We ran PBEsol on V substituting for Mo (site 1 of 4) in NbMo7 in P4/mmm (1 in 28) and found that its density of electronic states g(E) within roughly 0.4 eV on either side of the Fermi level is 0.527 states/eV per atom. We ran HSE06 on Ga_Al in AlZn2AgTe4 in I-42m, tetragonal (on 1 of 4 sublattice sites) and found that its calculated largest energy gap near the Fermi level is 1.886 eV and its calculated energy gap between occupied and unoccupied states is 1.886 eV. We ran PBEsol on quaternary Heusler SnCoFeTi and found that its ΔEf is -0.37 eV per atom. We ran OFR2 on MnHf2Ba3O9 in P-3m1, trigonal and found that its max. atomic spin moment ms is 2.678 μ_B. We ran HSE06 on the (100) surface of BaHgAsF in P4/nmm (4.4 Å film) (remark: doubtful: it includes the strain energy of another functional's geometry) and found that its surface energy per unit area is 0.46 J m-2. When the (11-20) facet of Ga4Ni2CoCa in R-3m, rhombohedral (d_slab = 6.0 Å) is calculated with HSE06, the density of electronic states g(E) within roughly 0.2 eV on either side of the Fermi level is 0.425 states/eV per atom. When the (010) facet of SnHgAg2S3Te in Cm, monoclinic (d_slab = 16.3 Å) is calculated with HSE06, the conduction band minimum below the vacuum level is 4.96 eV. When PdNi5Te4Se4 in Imm2 is calculated with r²SCAN, the density of electronic states g(E) within roughly 0.4 eV on either side of the Fermi level is 0.588 states/eV per atom and the excess enthalpy over a mechanical mixture of F-43m PdNi5Se8 and F-43m PdNi5Te8 is 19.02 meV/atom. When the (11-20) surface of SrRuGe3 in P63/mmc (9.2 Å film) is calculated with PBEsol, the surface energy per unit area is 1.19 J m-2. We ran MS1 on CaSn2Te3 in Immm (remark: doubtful: it includes the strain energy of another functional's geometry) and found that its ΔEf is -0.72 eV per atom. When Sn2NbS6 in P-31m, trigonal is calculated with rVV10, the minimum optical phonon frequency ω_min at the Γ point (imaginary modes negative) is -102.3 cm-1. When InPdTi in P-62m, hexagonal is calculated with WC, the calculated band gap is 0.00 eV. When a neutral Pd vacancy (site 4 of 5) in ScNbPd14 in P4/mmm (32-atom cell, from the pure elements) is calculated with PBEsol, the ΔEf is 1.72 eV. We ran PBEsol on the (001) facet of Mn6MoTi5 in Immm, orthorhombic (d_slab = 18.7 Å) and found that its E_vac − EF is 4.65 eV. We ran PET-OMat-S (machine-learned potential) on Cd_In (site 4 of 5) in Ga2In5As7 in Cm, monoclinic (on 1 of 15 sublattice sites) and found that its substitutional energy is 0.63 eV. When the (110) facet of Ir5Sc4Y in P4/mmm, tetragonal (d_slab = 9.1 Å) is calculated with r2SCAN+rVV10, the E_vac − EF is 4.14 eV. We ran HSE06 on SnCdPbS3 in P3m1, trigonal and found that its calculated direct band gap is 0.933 eV. We ran HSE06 on the (010) facet of ordered Mg0.5Zn0.5Te in Pna2_1, orthorhombic (d_slab = 4.4 Å) and found that its VBM depth below vacuum is 6.39 eV. When ordered SrS0.2Se0.8 in I4/mmm, tetragonal is calculated with PBEsol (remark: without LO-TO splitting), the maximum zone-center phonon frequency (no LO-TO splitting) is 230 cm-1. We ran PBEsol on Sb substituting for As (next to 3 Hf and 3 Y) in Y5Hf3As8 in R-3m (1 in 16) and found that its density of electronic states g(E) within roughly 0.4 eV on either side of the Fermi level is 0.320 states/eV per atom. We ran r²SCAN on the (010) facet of Bi3AsSe3 in P2_1/m, monoclinic (d_slab = 4.2 Å) and found that its calculated band gap is 1.05 eV. When the (11-20) facet of Sn2Pb2MgS5 in R3m, rhombohedral (d_slab = 8.0 Å) is calculated with MACE-MPA-0 (machine-learned potential), the surface energy per unit area is 0.14 J m-2. We ran MS0 on the (001) facet of Au2PdHf in Pmmn, orthorhombic (d_slab = 10.0 Å) and found that its E_vac − EF is 4.65 eV. We ran HSE06 on Te_i⁰ in Zn6S3Se2Te in Cm, monoclinic (pure-element reservoirs, 36-atom supercell) and found that its ΔEf is 3.19 eV. When Ag substituting for Pb in PbTi3O7 in P21/m (1 in 4) is calculated with r2SCAN+rVV10, the calculated largest energy gap near the Fermi level is 1.751 eV and the calculated energy gap between occupied and unoccupied states is 0.132 eV. We ran r2SCAN+rVV10 on the (100) facet of InCo2Hf2 in P4/mbm, tetragonal (d_slab = 3.5 Å) and found that its E_vac − EF is 3.52 eV. We ran PBEsol on a slab model of the (100) surface of Zn4AgNi (thickness ≈ 13 Å, indexed as {001} in the underlying tetragonal cell, Cd substituted for the outermost Zn) and found that its E_vac − EF is 3.91 eV. When the (001) surface of Pd8InGa2 in Immm (12.1 Å film) is calculated with r2SCAN+SOC, the E_vac − EF is 4.82 eV. When Si substituting for As in rock-salt InAs in Fm-3m (12.5% Si) is calculated with PBEsol, the density of electronic states g(E) within roughly 0.4 eV on either side of the Fermi level is 0.503 states/eV per atom. When MgZrIn6 in P4/mmm is calculated with LDA, the density of electronic states g(E) within roughly 0.4 eV on either side of the Fermi level is 0.479 states/eV per atom. When FeAcSrO4 in I4mm, tetragonal is calculated with BEEF-vdW, the density of electronic states g(E) within roughly 0.4 eV on either side of the Fermi level is 0.400 states/eV per atom, the spin polarization near the Fermi level is -64.74 % and the max. atomic spin moment ms is 3.548 μ_B. When the (001) facet of TaZrC2 in P4/nmm, tetragonal (d_slab = 9.1 Å) is calculated with MACE-MPA-0 (machine-learned potential), the surface energy per unit area is 1.89 J m-2.